Simulation summary

NpSb (space group Fm-3m) by DFT-r2SCAN -> magnetic moment 2.0 μB per atom
GeTe (space group P3m1) by r²SCAN+rVV10 -> lattice constant a 3.942 Å, lattice constant c 4.590 Å, density 5.382 g/cm³, mean distance to the nearest neighbour 2.748 Å, mean spacing of the layers 4.590 Å; vs experiment: GeTe (rhombohedral, R3m): density = 6.19 g/cm³
CdAg2SiSe2Te2 (space group C2) by SCAN+rVV10 (remark: doubtful: it includes the strain energy of another functional's geometry) -> formation energy -0.2 eV per atom
Sc6Sn2Si (space group P-62m) by DFT-HSE06 -> calculated band gap 0.0 eV
Mo3Ti2 (space group R-3m), (11-20)-oriented surface, 11.0-Å-thick slab by BEEF-vdW -> work function 4.7 eV
ordered Y2ZnSn0.5Si0.5N4 (space group Cm) by DFT-PBEsol -> volume 16 Å³ per atom
Zn3Cd3STe5 (space group P1), In_Zn center (site 1 of 3), substituted fraction x = 1/6 by DFT-r2SCAN -> lattice constant a 4.443 Å, lattice constant b 7.243 Å, lattice constant c 11.72 Å, mean distance from the doped site to its 4 nearest neighbours 2.882 Å, change in volume per atom 2.856 %
Pd2Co5Fe (space group P3m1) by DFT-HSE06 (remark: doubtful: the cells may be in different spin or electronic states, so their differences needn't come from the stated change) -> magnetic moment 1.6 μB per atom
SnCdRb2Te4 (space group I-42m) by r²SCAN+SOC (remark: doubtful: it includes the strain energy of another functional's geometry) -> formation energy -0.8 eV per atom
Hf5TiN5 (space group C2/m), (100) surface, 4.7 Å film by r²SCAN+SOC -> density of states within about 0.2 eV of the Fermi level 0.580 states/eV per atom
Sc2AsS (space group R-3m) by r²SCAN+D3(BJ)-ATM -> volume 19 Å³ per atom
MgZnO2 (space group Pmc21), neutral O vacancy (site 2 of 2), 32-atom cell, from the pure elements by DFT-r2SCAN -> formation energy 5.3 eV
Al2Ga5Zn4 (space group C2/m), (100)-oriented surface, 10.4-Å-thick slab by optB86b-vdW (remark: doubtful: it includes the strain energy of another functional's geometry) -> surface energy 0.6 J/m²
Ga3In3N5As (space group P3m1), P_N center (site 2 of 5), substituted fraction x = 1/20 by r²SCAN50+SOC (remark: doubtful) -> calculated widest gap near the Fermi level 1.490 eV, calculated gap between filled and empty levels 1.490 eV
Ag2SrGeS4 (space group Pmn2_1) by DFT-PBEsol -> lowest optical phonon at the zone centre (negative if imaginary) 22.14 cm⁻¹
AlPt2Ti (space group P4/mmm), (110)-oriented surface, 6.0-Å-thick slab by DFT-PBEsol (remark: doubtful) -> density of states within about 0.2 eV of the Fermi level 0.950 states/eV per atom
ordered In0.2Ga0.2Al0.6N (space group Cm), V_Al⁰ center (site 3 of 3), simulation box of 30 atoms by DSH (remark: doubtful) -> calculated widest gap near the Fermi level 1.343 eV
ordered TaSi0.5Ge1.5 (space group Amm2) by DFT-PBEsol -> density of states within about 0.4 eV of the Fermi level 0.279 states/eV per atom, highest zone-centre vibration of the computed cell 294.6 cm⁻¹, energy of mixing from TaGe2 and TaSi2 in the I4/mmm structure 13.72 meV/atom
half-Heusler BiPdGd, (110)-oriented surface, 11.8-Å-thick slab by DFT-r2SCAN -> magnetic moment 2.3 μB per atom
Ga2Ca3Ge2 (space group Immm), (100)-oriented surface, 10.1-Å-thick slab by DFT-HSE06 -> work function 3.9 eV
Ni3Co3Fe (space group R3m) by optPBE-vdW -> calculated band gap 0.0 eV
Pt2Sc3Mg (space group Pmc2_1), Ti_Sc center (site 1 of 3), substituted fraction x = 1/12 by r²SCAN+SOC -> density of states within about 0.4 eV of the Fermi level 0.732 states/eV per atom
MnN (space group I4/mmm), As_Mn center, substituted fraction x = 1/16 by DFT-HSE06 -> density of states within about 0.4 eV of the Fermi level 0.180 states/eV per atom, spin polarisation near the Fermi level 17.58 %, net spin moment of the cell 2.906 μB, largest spin moment on one atom 4.210 μB
AuSrBa2 (space group P4/mmm), La_Ba center, substituted fraction x = 1/16 by HISS -> density of states within about 0.4 eV of the Fermi level 0.884 states/eV per atom
NiCo2Ti2Si4 (space group P-3m1) by DFT-PBEsol -> volume 14 Å³ per atom
SnLaSbO6 (space group P312) by DFT-PBEsol -> volume 14 Å³ per atom
Bi2Fr9Sb (space group Immm) by optB88-vdW -> density of states within about 0.4 eV of the Fermi level 0.725 states/eV per atom
Ir3Ni (space group P4/mmm) by HISS -> density of states within about 0.2 eV of the Fermi level 0.640 states/eV per atom, mean Fermi velocity 6.345 10⁵ m/s
ScNbO4 (space group Cmmm) by DFT-PBEsol -> mean electronic relative permittivity 5.826, long-wavelength refractive index (mean over directions) 2.414
Ca4Sr4Ba5 (space group P-1), Mg_Sr center, substituted fraction x = 1/8 by r²SCAN+SOC (remark: doubtful: it includes the strain energy of another functional's geometry) -> substitution energy 0.2 eV
NpOI (space group P4/nmm) by TM -> largest spin moment on one atom 3.906 μB
Al5AgTi4 (space group P4/mmm), V_Ti⁰ center (site 2 of 2), simulation box of 40 atoms by r²SCAN+SOC -> density of states within about 0.4 eV of the Fermi level 0.625 states/eV per atom